DFT results

Nb4Te3SSe4, sheet, +1.6% uniaxial strain along a shortest lattice vector
functional: DFT-LDA
remark: doubtful
work function φ: 5.18 eV